With transition-state theory with Eckart tunneling on ωB97M-V//ωB97X-D3(BJ), we obtain for the vapor-phase conversion of Ta(C2H5)(CH3)3Cl and Zn(C2H5)2 into Ta(C2H5)2(CH3)3 and Zn(C2H5)Cl by exchange of ligands (remark: not checked against measurements) a log10 of the reaction probability per collision (100 °C, high-pressure limit) of -12.6, a log10 of the reaction probability per collision (200 °C, high-pressure limit) of -11.8, a log10 of the reaction probability per collision (300 °C, high-pressure limit) of -11.3 and a log10 of the reaction probability per collision (400 °C, high-pressure limit) of -10.9.
With r2SCAN ΔSCF, we obtain for the point defect Rh_i in beta-Si3N4 (space group P63/m) (charge -3, atom: Rh with 4 Si at 2.32 to 2.46 Å and 7 N at 2.60 to 2.94 Å, part of the defect) (remark: such values missed their lab check, which had only other elements; metastable, as the same atoms form a lower defect) a core-level Rh 3d binding-energy shift (relative to interstitial Rh at charge -1) of 0.63 eV, an initial-state part of the Rh 3d shift (relative to interstitial Rh at charge -1) of 0.49 eV and a final-state (screening) part of the Rh 3d shift (relative to interstitial Rh at charge -1) of 0.14 eV.